Simulation summary

Fe5Rh in C2/m by DFT-PBEsol → mean density of states in a window of roughly ±0.2 eV centred on EF 0.880 states/eV per atom, spin polarization around the Fermi energy 14.98 %, Hill shear modulus 89.63 GPa, Young's modulus (Voigt–Reuss–Hill average) 232.7 GPa, largest on-site spin moment 2.599 μB, isotropic Poisson ratio (VRH) 0.298
CoAuSn4 in P4/mmm by DFT-r2SCAN → bulk elastic modulus 87 GPa
L12 VCo3, Nb_V, 1 in 8 by mBEEF → substitution energy 0.19 eV
InCrO2 in R-3m, (11-20) slab, 6.0 Å film by DFT (LDA) → spin polarization around the Fermi energy 62.71 %, largest on-site spin moment 2.901 μB